When the band of the bend of SiH bonded to three Si (2 modes per cell) at the reacting site after the step Si2H6(g) → Si2H5* + H* (at two bonded surface atoms (bare Si and bare Si)) on otherwise H-covered Si(110) (1.3 nm² cell) is calculated with GGA-PBEsol (remark: the product may have lower forms), the harmonic wavenumber (intensity-weighted mean) is 594 cm-1.